Computed values

According to r²SCAN, Ni3PdIn4 [Im-3m] has a formation energy per atom of -0.21 eV/atom.